{"compound": "In-Ga-Zn oxide (amorphous, 3:2:1 metal atomic ratio)", "system": "O atom (bonded to 1 In, 2 Ga and 1 Zn; 2.81 Å from the defect) at interstitial H (charge -1; as H on metal; nearest metals In at 1.8 Å, Zn at 2.1 Å, Ga at 2.7 Å, Zn at 3.1 Å and Ga at 3.5 Å)", "method": "DFT (r2SCAN)", "remark": "such values missed their lab check; a learned potential made the glass; usually not the lowest form at this charge", "¹⁷O quadrupolar coupling constant C_Q [MHz]": -2.99, "η_Q": 0.69}
{"compound": "amorphous In-Ga-Zn oxide (In:Ga:Zn = 1:3:6)", "system": "O atom (bonded to 2 Ga and 2 Zn at 1.90 to 2.26 Å), defect-free, quenched sample 5", "method": "DFT (r2SCAN)", "remark": "such values missed their lab check; a learned potential made the glass", "¹⁷O quadrupolar coupling constant C_Q [MHz]": 2.57, "η_Q": 0.60}
{"compound": "amorphous oxide of In and Zn in the atomic ratio 2:1", "system": "O atom (bonded to 1 In and 3 Zn at 1.92 to 2.18 Å), undefected host, quenched structure no. 4", "method": "DFT (r2SCAN)", "remark": "such values missed their lab check; a learned potential made the glass; the sign means little, as η is near 1", "¹⁷O quadrupolar coupling constant C_Q [MHz]": -2.39, "η_Q": 0.99}
{"compound": "amorphous oxide of In and Ga in the atomic ratio 1:5", "system": "O atom (bonded to 3 Ga; 3.15 Å from the defect) at an O vacancy holding one H (charge -1; as H on metal; the missing O was bonded to 1 In and 2 Ga; nearest metals Ga at 1.4 Å, Ga at 1.6 Å, In at 2.4 Å, Ga at 2.8 Å and Ga at 3.4 Å)", "method": "DFT (r2SCAN)", "remark": "such values missed their lab check; a learned potential made the glass; metals trap two of the electrons, and in HSE06 such forms are almost never as stable as charge +1", "¹⁷O quadrupolar coupling constant C_Q [MHz]": 4.45, "η_Q": 0.11}
{"compound": "amorphous In-Ga-Zn oxide (In:Ga:Zn = 1:4:1)", "system": "O atom (bonded to 2 In, 1 Ga and 1 Zn at 1.96 to 2.17 Å), defect-free, quenched sample 4", "method": "HSE06 on r2SCAN geometries", "remark": "such values missed their lab check; a learned potential made the glass", "¹⁷O quadrupolar coupling constant C_Q [MHz]": -1.24}
{"compound": "amorphous In-Ga-Zn oxide (In:Ga:Zn = 2:1:2)", "system": "O atom (bonded to 1 In and 3 Zn; 2.79 Å from the defect) at an O vacancy with one H 2.2 Å away (charge -1; as H on metal; the missing O was bonded to 1 In and 3 Zn; the metals nearest to the vacant site are Zn at 1.5 Å, In at 1.9 Å, Zn at 2.4 Å, Zn at 2.5 Å and Zn at 3.7 Å)", "method": "LAK on r2SCAN geometries", "remark": "such values missed their lab check; a learned potential made the glass; metals trap two of the electrons, and in HSE06 such forms are almost never as stable as charge +1", "¹⁷O quadrupolar coupling constant C_Q [MHz]": 4.25}
{"compound": "amorphous oxide of Ga and Zn in the atomic ratio 2:1", "system": "O atom (bonded to 2 Ga and 1 Zn; 3.16 Å from the defect) at an O vacancy holding one H (charge +1; as H on metal; the missing O was bonded to 3 Ga; nearest metals Ga at 1.7 Å, Ga at 2.1 Å, Ga at 3.0 Å, Ga at 3.0 Å and Zn at 3.1 Å)", "method": "HSE06 on r2SCAN geometries", "remark": "such values missed their lab check; a learned potential made the glass", "¹⁷O quadrupolar coupling constant C_Q [MHz]": -4.72}
{"compound": "amorphous oxide of In and Ga in the atomic ratio 1:2", "system": "O atom (bonded to 1 In and 2 Ga; 2.65 Å from the defect) at an O vacancy holding two H (charge 0; as two H on metals; the missing O was bonded to 3 Ga; nearest metals Ga at 1.9 Å, Ga at 2.3 Å, Ga at 2.7 Å, Ga at 3.0 Å and Ga at 3.3 Å)", "method": "LAK on r2SCAN geometries", "remark": "such values missed their lab check; a learned potential made the glass; includes a lasting rearrangement of the glass", "¹⁷O quadrupolar coupling constant C_Q [MHz]": 5.34}
{"compound": "In-Ga-Zn oxide (amorphous, 2:3:1 metal atomic ratio)", "system": "O atom (bonded to 2 Ga and 1 Zn; 3.16 Å from the defect) at an O vacancy (charge +2; the missing O was bonded to 1 In, 2 Ga and 1 Zn; nearest metals Zn at 2.2 Å, Ga at 2.3 Å, Ga at 2.3 Å, In at 2.5 Å and Ga at 3.3 Å)", "method": "HSE06 on r2SCAN geometries", "remark": "such values missed their lab check; a learned potential made the glass; includes a lasting rearrangement of the glass", "¹⁷O quadrupolar coupling constant C_Q [MHz]": 5.73}
{"compound": "amorphous Ga-Zn oxide (Ga:Zn = 1:1)", "system": "O atom (bonded to 2 Ga and 1 Zn; 3.51 Å from the defect) at an O vacancy with one H 2.8 Å away (charge -1; as H on metal; the missing O was bonded to 2 Ga and 1 Zn; the metals nearest to the vacant site are Ga at 1.5 Å, Zn at 1.9 Å, Ga at 2.1 Å, Zn at 3.3 Å and Ga at 3.4 Å)", "method": "DFT (r2SCAN)", "remark": "such values missed their lab check; a learned potential made the glass; metals trap two of the electrons", "¹⁷O quadrupolar coupling constant C_Q [MHz]": 5.09, "η_Q": 0.76}
{"compound": "amorphous In-Ga oxide (In:Ga = 2:1)", "system": "O atom (bonded to 1 In and 2 Ga; 3.15 Å from the defect) at an O vacancy holding one H (charge -1; as H on metal; the missing O was bonded to 2 In and 2 Ga; nearest metals In at 1.9 Å, Ga at 1.9 Å, Ga at 2.1 Å, In at 2.6 Å and Ga at 3.5 Å)", "method": "HSE06 on r2SCAN geometries", "remark": "such values missed their lab check; a learned potential made the glass; metals trap two of the electrons, and in HSE06 such forms are almost never as stable as charge +1", "¹⁷O quadrupolar coupling constant C_Q [MHz]": 3.79}
{"compound": "In-Ga-Zn oxide (amorphous, 5:1:6 metal atomic ratio)", "system": "O atom (bonded to 2 In and 2 Zn at 1.97 to 2.24 Å), undefected host, quenched structure no. 6", "method": "HSE06 on r2SCAN geometries", "remark": "such values missed their lab check; a learned potential made the glass", "¹⁷O quadrupolar coupling constant C_Q [MHz]": 1.96}